1. W$_2$ScTbC$_3$ in Cm: GGA-PBEsol direction-averaged CLTE (PBEsol, full QHA, T = 300 K) 5.2 10⁻⁶/K, degree of compensation of positive thermal expansion by NTE modes at T = 300 K, calculated with PBEsol 0.0 %, absolute value of the average CLTE at 300 K, calculated with PBEsol 5.1 10⁻⁶/K